DFT results

| Compound | Space group | Functional | Result |
|---|---|---|---|
| LaCu2SnN | Cmcm | r²SCAN | ⟨q_Bader⟩(La) 1.74 e; ⟨q_Bader⟩(Cu) -0.02 e; ⟨q_Bader⟩(Sn) -0.11 e; ⟨q_Bader⟩(N) -1.59 e |
| Na2OsCdH6 | P-3m1 | r²SCAN | ⟨q_Bader⟩(Na) 0.86 e; ⟨q_Bader⟩(Os) 0.08 e; ⟨q_Bader⟩(Cd) 0.64 e; ⟨q_Bader⟩(H) -0.41 e |
| Rh2MgGe | Fm-3m, no. 225 | r²SCAN | ⟨q_Bader⟩(Mg) 1.62 e; ⟨q_Bader⟩(Rh) -0.91 e; ⟨q_Bader⟩(Ge) 0.21 e |
| ZrBaSe3 | Pnma, no. 62 | r2SCAN+rVV10 | ⟨q_Bader⟩(Ba) 1.48 e; ⟨q_Bader⟩(Zr) 2.06 e; ⟨q_Bader⟩(Se) -1.18 e |